Calculated properties

Zr₄SnC₂Se in P6̄m2
functional: HSE06 hybrid DFT
remark: doubtful
density of states within about 0.4 eV of the Fermi energy: 0.233 states/eV per atom